First-principles data

r²SCAN gives a (1 0 0)-oriented full-Heusler Ni2ZrSn surface (a half layer of Ni termination above ZrSn) a work function φ of 4.24 eV.

r²SCAN+rVV10 predicts that a (1 1 0)-oriented NaCl-type yttrium antimonide surface (a half layer of YSb termination above YSb) has an E_surf of 1.09 J/m².